Calculated properties

F-precovered (14.5 atoms/nm²) Si termination of tetragonal MoSi2(112) with one I adatom added, 1.24 nm² surface supercell | optB88-vdW//rev-vdW-DF2 (remark: the same calculation in rev-vdW-DF2 missed its lab check on clean surfaces; the surface itself rearranges; the layer rearranges into a higher form than its reference, and a lower one may exist; the layer has a lower arrangement that the search missed; may include a further rebuilding of the surface) | chemisorption or physisorption energy (negative if bound): -1.98 eV | coverage-induced change in adsorption energy from the clean surface (positive if weaker): 0.75 eV
gas-phase conversion of Ga(CH3O)2(CH3) to Ga(CH3O)3 via protonolysis by CH3OH with release of CH4 | ωB97X-D3(BJ) | distance between the Ga and C atoms of the reacting bond in the first reactant: 1.94 Å | Mayer bond order of the first reactant's reacting gallium–carbon bond: 1.11 | Hirshfeld atomic charge on gallium in reactant 1: 0.62 e | length of the reacting H–O bond in the second reactant: 0.96 Å | Mayer bond order of the reacting H-O bond in the second reactant: 0.98
reaction Ru(acac)* → Ru(CH3C(O)CHC(CH2)O)* + H* on Al/Ru-terminated RuAl(110), acac: acetylacetonate | r²SCAN+rVV10//rev-vdW-DF2 (remark: the same calculation in rev-vdW-DF2 missed its lab check; the slab's lower magnetic state isn't used) | activation energy from the adsorbed reactant: 0.17 eV
zinc-blende SiGe, complex formed by a silicon-site vacancy and carbon replacing silicon, an ordered alloy, charge -1, Cs symmetry, local vibrational mode: the highest of 3 | HSE06 at r²SCAN's lattice (remark: the ground state's spin is unsure; the cell may be too small) | harmonic frequency calculated in the 64-atom host supercell with one k-point: 547 cm-1
Ge(100) 2×1 with each dimer OH-capped on one atom and H-capped on the other, the OH-capped atoms all on the same side of the row, and 3.1 Cl per nm² substituted for OH, surface unit cell of 1.28 nm² | r²SCAN+rVV10 | avg. Bader partial charge, added Cl on 1 Ge: -0.55 e | ⟨d(Cl–Ge)⟩ for added Cl bonded to 1 Ge: 2.177 Å
β-Si3N4(0001) terminated with 6.0 NH2 and 6.0 NH groups per nm², reaction Al-N-H* + AlMe3 → Al-N-AlMe2* + CH4 (next cycle's ligand exchange; following N-H* + AlMe3 → N-AlMe2* + CH4 and then N-AlMe2* + NH3 → N-AlMe(NH2)* + CH4 and then N-AlMe(NH2)* + NH3 → N-Al(NH2)2* + CH4; the grafted Al is bonded to one N and two NH2 of the surface), 1.50 nm² surface cell | RPBE//r²SCAN+rVV10 (remark: not checked against measurements; other bonds change too) | ΔE from infinitely separated reactants to infinitely separated products: -1.47 eV | reaction energy ΔEr before product desorption, referenced to the separated reactants: -1.40 eV | desorption energy of the gas-phase product: -0.08 eV
aqueous HCl etching of the Hf–O bond of Hf(OH)3-OAl(OH)2(H2O) (cluster model of doped/mixed HfO2), microsolvated by 3 additional H2O, c(preassociated etchant) = 1 mol/L, direct path without an adduct | LC-ωPBE-D3(BJ)/SMD//B3LYP-D4 (remark: this method missed its lab check; the metal has fewer neighbors than in many solids, so may react far more easily than its film; the metal may hold too few waters; ωB97M-V's barriers on metals are below measured ones; forms with a further bridge, which can be much lower, were left out) | Gibbs free energy of activation ΔG‡ at 25 °C for the greatest climb from the reactants or any previously reached minimum (whether or not on the path): 58.6 kJ/mol | log10 of the pseudo-first-order Eyring rate constant per bond in s⁻¹ at 25 °C and 1 mol/L preassociated etchant: 2.5
the gas-phase oxidative addition RhH(CO)3 + GeH4 → RhH2(GeH3)(CO)3 | CCSD(T)//ωB97X-D3(BJ) (remark: the same calculation in ωB97M-V missed its lab check on transition metals' reaction enthalpies) | heat of reaction ΔH at 298 K: -68.2 kJ/mol
Ti5Si3 (P63/mcm), K migration by the vacancy mechanism, on Ti's site, paired with a vacancy of Ti | optB86b-vdW on r²SCAN geometries (remark: not checked against measurements; activation energies built on it missed their lab check) | energy barrier for migration parallel to [001]: 2.82 eV | upper limit on the migration energy for diffusion in all three dimensions: 3.97 eV | E_saddle,max (solute hops) − E_min (solute–vacancy pair): 2.82 eV
a bilayer of SnSSe (S-Sn-Se from the bottom) on PtSe2 with its upper layer shifted 7/12 of the cell's long diagonal from AbC CbA stacking, sites lettered from the bottom, anions in capitals, strained to a common lattice, AbC AcB is at 1/3 | r²SCAN+rVV10 (remark: not checked against measurements) | relative energy ΔE (reference: AbC AcB stacking): 0.52 meV per unit cell | interlayer spacing d (between the facing atomic planes): 3.108 Å | electrostatic potential difference (vacuum above minus vacuum below): 275.2 mV
N on Si's site near the interface of SiO2 on Si0.75Ge0.25(001) strained to Si, d_int = 8.1 Å (in Si0.75Ge0.25, from interface #1) | HISS (remark: one site in one model; shallow levels aren't counted) | charge state with minimum formation energy at the Si0.75Ge0.25 VBM: 1 e | thermodynamically stable charge state at EF = E_CBM in Si0.75Ge0.25: -1 e
amorphous ternary oxide containing gallium and zinc in a mole ratio of 1 to 1, Ga atom (bonded to 4 O; 3.25 Å from the defect) at an O vacancy (charge 0; the missing O was bonded to 2 Ga and 1 Zn; nearest metals Ga at 1.2 Å, Ga at 1.6 Å, Zn at 2.1 Å, Zn at 2.8 Å and Ga at 3.2 Å) | HSE06 on r²SCAN geometries (remark: such values missed their lab check; a learned potential made the glass) | C_Q(⁷¹Ga): 16.1 MHz